Calculated properties

formula; symmetry; functional; remark; bulk modulus [GPa]; lab value
tantalum monoarsenide; P6₃/mmc; DFT-PBEsol; -; 188; -
lanthanum scandium nitride (LaSc₂N₃); P3̄m1; DFT-r2SCAN; -; 170; -
Y3Sc2GaN6; Cm; PET-MAD-S 1.6 (machine-learned potential); -; 160; -
elemental manganese; Fm3̄m; DFT-PBE; -; 284; Mn (α, I-43m): bulk modulus = 120 GPa
zinc scandium aluminum oxide (ZnScAlO₄); Imma; DFT-PBEsol; -; 175; -
face-centered cubic scandium; -; WC; -; 54; Sc (α, hcp, P63/mmc): bulk modulus = 56.7 GPa (300 K)
LiPdIn₂ intermetallic; Fm3̄m; DFT-PBE; -; 68; -
BaSrOTe; P4/mmm; DFT-PBE; -; 38; -
hafnium aluminum carbide (Hf₃AlC); Pm3̄m; DFT (LDA); -; 169; -
Pd₃Cu intermetallic; Pmmm; DFT-PBEsol; -; 197; -
Mo3N2; R3m; PET-OMat-S (machine-learned potential); -; 297; -
anatase hafnium(IV) oxide; I4₁/amd; vdW-DF-C09; -; 191; HfO2 (PbCl2 type, Pnma): bulk modulus = 340 GPa
Ru₂CoSn intermetallic; P4₂/mmc; SevenNet-l3i5 (machine-learned potential); -; 214; -
PSN; Amm2; MACE-MPA-0 (machine-learned potential); -; 93; -
PtGa₄ intermetallic; Fmmm; PET-OMat-S (machine-learned potential); doubtful: it relaxed to a cell whose proportions differ from the given one's by over 8%; 70; -
tantalum chromium molybdenum phosphide (TaCrMo₂P₄); Pmm2; PET-OMat-S (machine-learned potential); -; 199; -
SnSi4Ge5; Cm; PET-OMAD-S (machine-learned potential); -; 70; -
ordered SnSe₀.₂Te₀.₈; I4/mmm; PET-OMAD-S (machine-learned potential); -; 46; -
sodium magnesium arsenide (NaMgAs); P4/nmm; DFT-PBEsol; -; 35; -
niobium vanadium molybdenum silicide (NbVMoSi₆); P2; PET-MAD-S 1.6 (machine-learned potential); -; 177; -
Mn4InAlC2; P-6m2; PET-OMat-S (machine-learned potential); -; 154; -
NiCo₃ intermetallic; Pm3̄m; MEAM (force field); -; 211; -
ZnCd₂S₂Se; P3m1; DFT-PBEsol; -; 63; -
Zn₃SeTe₂; P3m1; Stillinger-Weber (force field); -; 69; -